Crystal & Space group & Functional & Remark & Pugh's ratio B/G & vl [km/s] & Transverse wave speed cT [km/s] & Debye velocity [km/s] & θD [K] & Minimal lattice thermal conductivity (k_min) [W m-1 K-1] \\
\hline
IrCu5Al6 & Immm & DFT-r2SCAN & metallic, and in good metals electrons carry most of the heat & 2.49 & 5.74 & 2.93 & 3.29 & 416 & 1.2 \\
CoTeO3 & Pnma & r2SCAN+U & - & 1.87 & 5.18 & 2.90 & 3.22 & 417 & 1.2 \\
CaMg6Zn6 & Immm & DFT-r2SCAN & metallic, and in good metals electrons carry most of the heat & 1.49 & 5.13 & 3.05 & 3.38 & 380 & 0.89 \\
AuAs2Te & P2/m & DFT-r2SCAN & metallic, and in good metals electrons carry most of the heat & 2.20 & 3.62 & 1.92 & 2.15 & 226 & 0.52 \\